Relaxed structures from a DFT study of the gas-phase protolysis Sn(N(CH3)2)4 + HCl → Sn(N(CH3)2)3Cl + HN(CH3)2

They can include metastable forms and fragments. Learned potentials proposed many of the starting structures.

The products' complex (8 C, 1 Cl, 25 H, 4 N and 1 Sn atoms, singlet), relaxed in ωB97X-D3(BJ):
39
pbc="F F F"
Sn 0.119 -0.43 -0.128
C -2.836 0.047 -0.166
H -3.36 -0.926 -0.254
H -3.549 0.836 -0.474
H -2.607 0.192 0.899
N -1.63 0.117 -0.97
C -1.88 -0.162 -2.368
H -2.507 0.628 -2.83
H -0.942 -0.224 -2.941
H -2.406 -1.127 -2.523
C -1.244 -3.001 0.377
H -1.834 -2.621 -0.472
H -1.938 -3.546 1.046
H -0.52 -3.738 -0.026
N -0.605 -1.906 1.083
C 0.235 -2.387 2.16
H 0.665 -1.545 2.721
H -0.362 -2.985 2.876
H 1.071 -3.033 1.815
C 2.449 1.47 -1.586
H 2.817 2.177 -2.351
H 2.971 0.511 -1.699
H 2.663 1.883 -0.592
N 1 1.261 -1.699
C 0.272 2.527 -1.54
H 0.645 3.302 -2.232
H 0.417 2.872 -0.506
H -0.799 2.357 -1.702
C 0.152 1.367 2.226
H 0.609 2.28 2.653
H -0.053 0.674 3.069
H -0.817 1.66 1.792
N 1.017 0.804 1.205
C 2.335 0.462 1.707
H 2.311 -0.176 2.613
H 2.899 1.378 1.971
H 2.916 -0.079 0.943
Cl 1.518 -1.791 -1.483
H 0.806 0.874 -2.617
